Calculated properties

compound & symmetry & functional & result \\
\hline
Cs2 S4 Sn1 Zn1 & No. 70 & the study of doping limits (r²SCAN+rVV10, against HSE06's band edges) & p-type pinning energy relative to the VBM 0.76 eV; n-type dopability limit below the conduction-band minimum (CBM) 1.00 eV \\
Se2 Si1 & No. 14 & the study of doping limits (r²SCAN+rVV10, against HSE06's band edges) & p-type pinning energy relative to the VBM -0.43 eV; n-type dopability limit below the conduction-band minimum (CBM) -0.35 eV \\
Ag1 Al9 P4 Se8 & No. 5 & the study of doping limits (r²SCAN, against HSE06's band edges) & p-type pinning energy relative to the VBM 0.55 eV; n-type dopability limit below the conduction-band minimum (CBM) 0.72 eV; min(n-type doping limit below CBM, p-type doping limit above VBM) 0.55 eV \\
O3 Pt1 Se1 & No. 12 & the study of doping limits (r²SCAN+rVV10, against HSE06's band edges) & p-type pinning energy relative to the VBM -0.33 eV; n-type dopability limit below the conduction-band minimum (CBM) 0.89 eV \\
Ni1 O2 Sr1 & No. 19 & the study of doping limits (r²SCAN, against HSE06's band edges) & p-type pinning energy relative to the VBM -0.56 eV; n-type dopability limit below the conduction-band minimum (CBM) 1.07 eV \\
Ga4 S1 Se3 & No. 156 & the study of doping limits (r²SCAN+rVV10, against HSE06's band edges) & p-type pinning energy relative to the VBM -0.79 eV \\
MgAu2SnO4 & P2/m & the study of doping limits (r²SCAN, against HSE06's band edges) & p-type pinning energy relative to the VBM -1.34 eV; n-type dopability limit below the conduction-band minimum (CBM) 1.05 eV \\
trirutile Al2TeO6 & - & the study of doping limits (r²SCAN, against HSE06's band edges) & p-type pinning energy relative to the VBM 0.66 eV; n-type dopability limit below the conduction-band minimum (CBM) 0.38 eV \\
Be1 Se2 Zn1 & No. 122 & the study of doping limits (r²SCAN+rVV10, against HSE06's band edges) & p-type pinning energy relative to the VBM -0.55 eV; n-type dopability limit below the conduction-band minimum (CBM) 0.87 eV \\
rhombohedral BaTiO3 & - & the study of doping limits (r²SCAN, against HSE06's band edges) & p-type pinning energy relative to the VBM 1.06 eV; n-type dopability limit below the conduction-band minimum (CBM) -0.58 eV \\
Pb2MgSe3 & P-3m1 & the study of doping limits (r²SCAN+rVV10, against HSE06's band edges) & p-type pinning energy relative to the VBM -1.08 eV; n-type dopability limit below the conduction-band minimum (CBM) 0.24 eV \\
Be8 S5 Se3 & No. 156 & the study of doping limits (r²SCAN, against HSE06's band edges) & p-type pinning energy relative to the VBM -1.05 eV; n-type dopability limit below the conduction-band minimum (CBM) 0.98 eV \\